Simulation summary

In3AlSbP3 (Pmm2)
functional: DFT (LDA)
remark: without LO-TO splitting
highest phonon wavenumber at q = 0 (without LO–TO splitting): 397 1/cm

CsKNa2Te2 (P-3m1)
functional: PET-OMAD-S+D3(BJ) (machine-learned potential)
remark: without LO-TO splitting
highest phonon wavenumber at q = 0 (without LO–TO splitting): 186 1/cm

LaFe2Ge2 (I4/mmm), +1.6% uniaxial strain along [100]
functional: DFT (LDA)
remark: without LO-TO splitting
highest phonon wavenumber at q = 0 (without LO–TO splitting): 326 1/cm

Sr4GeSe5 (I4)
functional: PET-OMAD-S (machine-learned potential)
remark: without LO-TO splitting
highest phonon wavenumber at q = 0 (without LO–TO splitting): 172 1/cm

Ba2As (I4/mmm)
functional: DFT (r2SCAN)
remark: without LO-TO splitting
highest phonon wavenumber at q = 0 (without LO–TO splitting): 139 1/cm

MoCuNi2 (I-4m2)
functional: DFT-PBEsol
remark: without LO-TO splitting
highest phonon wavenumber at q = 0 (without LO–TO splitting): 275 1/cm

SrScAgSe3 (Cmcm)
functional: DFT (r2SCAN)
remark: without LO-TO splitting
highest phonon wavenumber at q = 0 (without LO–TO splitting): 234 1/cm

La4As (Pm-3m)
functional: hybrid DFT (HSE06)
remark: without LO-TO splitting
highest phonon wavenumber at q = 0 (without LO–TO splitting): 201 1/cm